hybrid DFT (HSE06) run on ZnSr₄O₅ in I4, on the lattice of Ca4ZnO5 finished: calculated band gap = 4.79 eV
LAK run on Co₃Cr in Pm-3m finished: volume = 10.7 Å³ per atom
DFT (PBEsol) run on CuO in P42/mmc, -1.6% uniaxial strain along [100] finished: density of states within about 0.2 eV of the Fermi level = 0.561 states/eV per atom, mean Fermi velocity = 2.960 10⁵ m/s, energy relative to the unstrained cell = 1.565 meV/atom, uniaxial stress, positive in tension = -2.591 GPa
DFT (r2SCAN) run on Y₂NBi in P4/nmm, +1% biaxial strain in the (110) plane finished: density of states within about 0.2 eV of the Fermi level = 0.066 states/eV per atom, energy relative to the unstrained cell = 2.657 meV/atom, mean in-plane stress, positive in tension = 1.766 GPa
PET-OMAD-S (machine-learned potential) run on Pb3Ge4 in R-3m finished: bulk modulus = 42 GPa
DFT (r2SCAN) run on PdZrGe₂ in P4/nmm, on the lattice of ZrAuGe2 finished: resistivity from phonons at 300 K (in the basal plane) = 49.15 μΩ cm, resistivity from phonons at 300 K (along c) = 79.40 μΩ cm, electron-phonon coupling constant λ = 0.533, electrons' mean free path at 300 K = 3.819 nm
DFT (PBEsol) run on HgSn₅Se₆ in C2/m finished: volume = 25.7 Å³ per atom
DFT (LDA) run on ZrS₂ in P6₃mc, -3% biaxial strain in the (0001) plane finished: volume = 20.2 Å³ per atom
PET-OMat-S (machine-learned potential) run on Fe₂LaSbAs in Cmcm finished: formation energy = -0.48 eV per atom
DFT (r2SCAN) run on ordered Mg₀.₂₅Hg₀.₅Zn₀.₂₅Se in R3m, +2.4% uniaxial strain along [0001] finished: lattice constant a = 4.205 Å, lattice constant c = 42.58 Å, density = 6.163 g/cm³, mean distance to the nearest neighbour = 2.569 Å, shortest distance from Mg to its first shell of neighbours = 2.577 Å, longest distance from Mg to its first shell of neighbours = 2.599 Å
DFT (PBEsol) run on NiRh₃Ca₂ in R-3m, +2% uniaxial strain along [1-100] (remark: without LO-TO splitting) finished: highest zone-center phonon = 264 cm⁻¹
hybrid DFT (HSE06) run on HgLiRbF₆ in P312 (remark: doubtful: a missing or small moment may come from starting with too little spin, or none) finished: lowest optical phonon at the zone centre (negative if imaginary) = -726.6 cm⁻¹